Simulation summary

Q: What does PBE give for GeSc2SeS3 (space group Imm2, #44)?
A: The average electron effective mass is 0.48 m0.

Q: What does PBE+D3(BJ) give for a sheet of monoclinic InSe (space group C2/m) (4 layers)?
A: The average electron effective mass is 0.28 m0.

Task: estimate the PBEsol result for ordered SnSe1.25S0.75 (space group P1, #1).
Answer: average electron effective mass 0.20 m0

Task: estimate the vdW-DF-C09 result for WMoS2Te2 (space group Cm, #8) (remark: doubtful).
Answer: average electron effective mass 0.50 m0

Q: What does mBJ give for Sn2SiGeO8 (space group Pm, #6)?
A: The average electron effective mass is 0.29 m0.

Q: What does LDA give for a 2D form of germanane (GeH) (space group P-3m1, #164) (2 layers thick)?
A: The average electron effective mass is 0.05 m0.

Q: What does LDA give for MgZnSnGeO6 (space group R3, #146)?
A: The average electron effective mass is 0.26 m0.

Task: estimate the r2SCAN result for a 2D form of ordered Sn0.5Ge0.5O.
Answer: average electron effective mass 0.57 m0

Task: estimate the LDA result for ScAlB10N12 (space group Imm2, #44).
Answer: average electron effective mass 0.69 m0

Task: estimate the GLLB-SC result for a sheet of SbGaSe2S.
Answer: average electron effective mass 0.37 m0

Task: estimate the PBE result for ZnCdV2O7 (space group C2, #5).
Answer: average electron effective mass 1.88 m0

Task: estimate the PBE result for Ge3Sn2SiN8 (space group Pm).
Answer: average electron effective mass 0.21 m0